Calculated properties

According to ωB97M-V/SMD//B3LYP-D4, Si-H bond scission in Si(SiH3)2F-H by OH⁻ and N(CH3)4⁺ in aqueous solution (model of silicon) (reactants plus 3 explicit H2O, preformed etchant complex conc. 1 M, associative mechanism) (remark: this method missed its lab check) has an activation free energy at 25 °C (largest rise from the reactants or any earlier minimum) of 53.1 kJ mol⁻¹ and a base-10 logarithm of the per-bond Eyring rate in s⁻¹ at 25 °C and a pre-associated etchant concentration of 1 mol L⁻¹ of 3.5. At the r2SCAN+rVV10 level, a bilayer of GaSe-type GaInSe2 (Se-In-Ga-Se from the bottom) on GaSe-type GaInSe2 (Se-Ga-In-Se from the bottom) in AbbA BaaB stacking (atomic planes listed from the bottom, A/B/C for anions and a/b/c for cations) (remark: not checked against measurements) shows a valence band edge E_v relative to the upper vacuum level (at fractional position 0.18 along the line from Γ to K) of -5.754 eV, a share of the VBM partial charge density in layer 1 from the bottom of 50 %, a share of the VBM partial charge density in layer 2 from the bottom of 50 %, a conduction band edge at Γ with respect to the vacuum level above the slab of -4.198 eV, a projected weight of the lowest-energy conduction band state on layer 1 from the bottom of 50 % and a projected weight of the lowest-energy conduction band state on layer 2 from the bottom of 50 %. At the HSE06 on r2SCAN geometries level, a Zn atom (bonded to 4 O; 2.69 Å from the defect) at interstitial H (charge -1; as a hydroxyl; nearest metals Zn at 2.4 Å, Zn at 2.5 Å, Ga at 2.6 Å, Ga at 2.7 Å and Zn at 2.7 Å) in amorphous Ga-Zn oxide (Ga:Zn = 1:1) (remark: such values missed their lab check; a learned potential made the glass; metals trap two of the electrons; includes a lasting rearrangement of the glass; the sign means little, as η is near 1) shows a ⁶⁷Zn quadrupole coupling constant (C_Q) of 20.4 MHz. At the rev-vdW-DF2 level, atomic N adsorbed on Pt(111), with a quarter layer of O in fcc hollows (2×2) (coverage 0.94 per nm², reacted: NO (with O from the surface, on Pt)) (remark: not checked against measurements; other products may be lower) shows an adsorption energy of the reacted state relative to the gas-phase molecule (negative if exothermic) of -4.97 eV. According to r2SCAN with HSE06 band edges, Ni in an interstitial position in rhombohedral lanthanum aluminate (Δμ_i = 0 for all elements, relative to the elemental phases) (remark: a lower state may be missing; not checked against measurements) has a formation energy for E_F in the middle of the band gap of 4.19 eV and a q minimizing the formation energy E_f(q) at E_F = E_g/2 above the VBM of 1 e. At the ωB97X-D3(BJ) level, gaseous LaH(NMe2)2⁻ (doublet, anion of: bis(dimethylamido)hydridolanthanum) shows a central atom–ligand distance d(La–H) of 2.240 angstrom, a central atom–ligand distance d(La–N) of 2.323 angstrom, a H-La-N bond angle (min.) of 110 degrees, a widest angle at lanthanum between La–H and La–N bonds of 111 degrees and a N–La–N angle of 109 degrees. At the PBEsol on r2SCAN geometries level, an additional palladium atom in the amorphous W50Si20N30 matrix (relaxed from the largest voids, site-averaged) (remark: not checked against measurements; a learned potential made the glass) shows an incorporation energy with respect to bulk Pd of -0.20 eV. At the RPBE//rev-vdW-DF2 level, the reaction SiH2Cl2* → SiHCl2* + H* on Co/Si-terminated CoSi(100) precovered with 8.5 Cl per nm² (1.17 nm² cell) (remark: not checked against measurements; the surface itself rearranges; it may split as it lands) shows a reaction energy with each species adsorbed separately of 1.93 eV. At the RPBE ΔSCF on r2SCAN+rVV10 geometries level, a C atom (bonded to O and 2 C, and to Pd of the surface; C-O 1.33 Å, C-C 1.47 to 1.53 Å, C-surface Pd 2.12 Å) of intact adsorbed hexafluoroacetylacetone (enol) on Pd(111) (clean surface) (adsorbate coverage of 0.95 per nm²) (remark: not checked against measurements) shows a core-level C 1s binding-energy shift (relative to C bonded to O and 2 C in gaseous Hhfac, 1.23, 1.43 and 1.54 Å from its heavy neighbours, after adding the adsorbate-free surface's work function) of -3.45 eV. At the r2SCAN level, a Mg atom occupying a Hf lattice site complexed with a Nb atom occupying a Hf lattice site in monoclinic hafnium oxide (in the q = -1 charge state) (remark: such values missed their lab check, which had only other elements) shows an initial-state Hf 4f BE shift vs. pristine bulk (one atom, 3.2 Å from defect center) of -0.16 eV, an initial-state Hf 4f BE shift vs. pristine bulk (one atom, 3.6 Å from defect center) of -0.32 eV, an initial-state Hf 4f core-level binding-energy shift relative to the perfect crystal (single atom 4.4 Å from the defect center, lower value of the 2 inequivalent sites at that distance) of -0.37 eV and an initial-state Hf 4f core-level shift (CLS, binding-energy scale) from pristine bulk for one atom in the shell 4.4 Å from the defect center, higher in value of the shell's 2 site classes of -0.26 eV. According to r2SCAN+rVV10, a C atom (in C8H22N2Si; bonded to 3 H and C; C-C 1.52 Å; one of 5 alike) of reacted SiH2(NHtBu)2 (turned into C8H23N2Si (with H from the slab, on Ru)) on H/Ru(0001) (1 ML, fcc hollow) (adsorbate coverage of 0.63 per nm²) (remark: other products may be lower) has a bond distance R(C–H) of 1.09 angstrom and a vertical distance above the highest heavy atom of the adsorbate-free surface of 3.9 angstrom. At the B3LYP-D4/C-PCM with no outer waters level, [Fe(C3H4N2)2(OH)(H2O)3]²⁺ dissolved in water (octahedral, sextet, ligand bound by 2 ring N, protonated at ring N ×2; ligand, in any protonation state: pyrazole) shows a max. harmonic vib. freq. of 3815 cm-1. At the binary-encounter-Bethe (BEB) theory on Hartree-Fock orbitals with an ωB97M-V threshold level, gaseous MoF5(NiPr2) (name: (diisopropylamido)pentafluoromolybdenum) (remark: not checked against measurements) shows an electron-impact ionization rate constant (Maxwellian EEDF, T_e = 2 eV) of 1.5e-16 m³/s, an electron-impact ionization rate constant (Maxwellian EEDF, T_e = 3 eV) of 1.7e-15 m³/s, an electron-impact ionization rate constant (Maxwellian EEDF, T_e = 5 eV) of 1.6e-14 m³/s and an electron-impact ionization rate constant (Maxwellian EEDF, T_e = 10 eV) of 1.1e-13 m³/s. At the r2SCAN + harmonic transition-state theory level, interstitial Br diffusion in Ni2Al3 in P-3m1, trigonal (ground state Br_Ni with the Ni atom pushed out, fast direction lying in (001), p(HBr) = p(H2) = 1 bar, infinite dilution, compound formation suppressed) (remark: not checked against measurements; the lowest interstitial has a host atom off its site, which may take a high barrier to reach; one saddle of the network is mostly a move of host atoms, with an assumed prefactor; reaching this path from the most stable site may cost more) shows a log₁₀ of the permeability Φ (atoms m⁻¹ s⁻¹) at 100 °C of -50.3, a log₁₀ of the permeability Φ (atoms m⁻¹ s⁻¹) at 400 °C of -20.3 and a log₁₀ of the permeability Φ (atoms m⁻¹ s⁻¹) at 800 °C of -6.3. At the HSE06-D3(BJ)//r2SCAN+rVV10 level, the reaction Sb2(g) → Sb2* (adsorption of a growth species) on clean InP(001)-2×4 reconstruction with mixed dimers (in-plane supercell area of 2.77 nm²) (remark: not checked against measurements; a bond of the slab itself opens) shows an E_adsorption (negative means bound) of -3.97 eV. According to HSE06 on r2SCAN geometries, anatase TiO2 (I41/amd) with F/(F+O) = 3.12% (1.8×10²¹ cm⁻³) (periodic neutral impurities, r2SCAN lattice of the undoped host, spin-orbit coupling neglected) (remark: this method missed its lab check) has a free-carrier optical mass for light polarised along c (rigid-band host, equal electron concentration) of 10.8 mₑ and a Drude effective mass transverse to the c axis of the dopant-free host with the same number of electrons in rigid bands of 0.698 mₑ. According to r2SCAN+rVV10, the reaction AsH2C(CH3)3(g) + Cl* → AsHC(CH3)3* + HCl(g) (exchange with a surface group; the molecule's H atom bonds to the surface group's Cl atom, and the rest of the molecule stays on the surface) at a surface Ga atom on (110) face of GaP, otherwise bare (with H bonded to a neighboring P, cell area 1.25 nm²) (remark: not checked against measurements; no saddle was found) has an E_a (from the adsorbed state) of 1.90 eV. According to transition-state theory on RPBE with r2SCAN+rVV10's prefactor, a single Co adatom on the Cu_0.75Pt_0.25 top layer of Cu(111) (remark: not checked against measurements; the added element's arrangement is assumed) has a hopping rate per path in the easiest direction at 25 °C of 2e+08 s⁻¹, a hopping rate per path in the easiest direction at 100 °C of 1.3e+09 s⁻¹, a hopping rate per path in the easiest direction at 250 °C of 1.2e+10 s⁻¹ and a hopping rate per path in the easiest direction at 400 °C of 3.9e+10 s⁻¹. At the B2GP-PLYP-D3(BJ)//ωB97X-D3(BJ) level, the gas-phase ion-pair formation e⁻ + La(NH2)(NMe2)2 → La(NMe2)2⁺ + NH2⁻ + e⁻ (remark: not checked against measurements) shows a thermochemical threshold E_th(0 K) of 7.90 eV. According to HSE06-D3(BJ)//r2SCAN+rVV10, the etch step CH3F(g) → CH3 (on 1 As) + F (on 1 In) (CH3F breaking its C-F bond) on bare (110)-oriented InAs substrate (simulation cell of 1.57 nm²) (remark: its k-points omit Γ, so the gap may be too wide) has a calculated band gap of the thin slab before the reaction step, including surface states of 1.99 eV, a slab valence band maximum (VBM) including surface states, relative to vacuum, before reaction of -5.54 eV, a vacuum-referenced lowest unoccupied eigenvalue of the slab prior to the step of -3.55 eV, a calculated HOMO–LUMO gap of the thin slab at the transition state, including surface states of 2.01 eV and a calculated post-reaction thin-slab bandgap (products adsorbed, surface states included) of 2.00 eV. At the optB88-vdW//rev-vdW-DF2 level, the reaction SiH3CH3* → CH3* + SiH3* on Si-terminated CoSi2(111) precovered with 1.3 iPr-amd per nm² (1.49 nm² cell, iPr-amd: N,N'-diisopropylacetamidinate) (remark: the same calculation in rev-vdW-DF2 missed its lab check on clean surfaces' barriers; the clean surface's cell may differ in width; it binds differently on the clean surface) shows a change in transition-state energy from the clean surface, with both energies relative to the gas of 0.10 eV. At the r2SCAN level, a Ga atom (neighbours O at 1.82, 1.87 and 1.87 Å; H at 1.53 Å; nearest metal Ga at 3.13 Å; 1.53 Å from the defect) at interstitial H (charge -1; as H on metal; nearest metals Ga at 1.5 Å, In at 2.2 Å, Ga at 2.7 Å, Ga at 3.1 Å and Ga at 3.2 Å) in a-InGaO (In:Ga = 1:5) (remark: such values missed their lab check; a learned potential made the glass; usually not the lowest form at this charge; the sign means little, as η is near 1) shows a ⁷¹Ga quadrupolar coupling constant C_Q of -20.3 MHz and a quadrupolar asymmetry parameter η_Q of 0.93. At the r2SCAN level, a metal with a share of the trapped electrons at an O vacancy holding one H (charge -1; with two electrons trapped on metals) in amorphous Ga-Zn oxide (Ga:Zn = 5:1) (remark: such values missed their lab check; a learned potential made the glass; some sites include a lasting rearrangement of the glass) shows a mean absolute ⁷¹Ga NQCC (C_Q) across 52 sites where that atom is Ga of 24.0 MHz, a magnitude of the weakest ⁷¹Ga NMR quadrupolar coupling C_Q among 52 such Ga sites of 12.5 MHz, a ⁷¹Ga nuclear quadrupole coupling constant C_Q (largest absolute value, 52 sites with Ga in that position) of 39.1 MHz, a standard deviation (1σ) of the magnitude of the ⁷¹Ga quadrupolar coupling constant C_Q over 52 sites where that atom is Ga of 6.0 MHz, a site-averaged size of the nuclear quadrupole coupling constant C_Q of ⁷¹Ga over 38 sites with 3 O neighbors of 24.5 MHz and an average magnitude of ⁷¹Ga C_Q in GaO_3H_1 environments (7 sites) of 25.2 MHz. According to detailed balance with unit sticking on r2SCAN+rVV10//rev-vdW-DF2, Al(Me-amd)(C2H5)2 adsorbed on Al-terminated RuAl(100) (Me-amd: N,N'-dimethylacetamidinate) (remark: the same calculation in rev-vdW-DF2 missed its lab check on binding energies) has a desorption rate constant at 200 °C, log10(k/s⁻¹) of 0.1.